First-principles data

Calculations on ordered CaAuIn$_{1.5}$Ga$_{0.5}$ (Cm, no. 8) with r2SCAN meta-GGA yield a λ$_{dip}$ (reflectance) of 550 nm and a reflectance R(λ$_{dip}$) of 56 %.

Calculations on Zn3Fe3(AsO4)4 (P21/c) with r²SCAN+U yield a calculated band gap E$_g$ of 1.69 eV.